Simulation summary

Within PBEsol, the (11-20) surface plane of HgZn2S2Se (R3m, no. 160) (3.9 Å thick layer) is found to have a surface energy of 0.22 J/m².
The (001) surface of IrCo (I41/amd) (9.3 Å film) was studied in PET-OMat-S (machine-learned potential), where its surface energy equals 2.84 J/m².